{"formula": "YInAlN3", "sg": "I4mm", "case": "on the lattice of YInGaN3", "xc": "PBE", "mean distance to the closest neighbouring atom [Å]": 2.104, "average of the 6 shortest interatomic distances from the Al site [Å]": 2.275}
{"formula": "Al5PAs2Sb2", "sg": "Imm2", "case": "on the lattice of Ga5PAs2Sb2", "xc": "PBE", "mean distance to the closest neighbouring atom [Å]": 2.489, "average of the 4 shortest interatomic distances from the Al site [Å]": 2.553}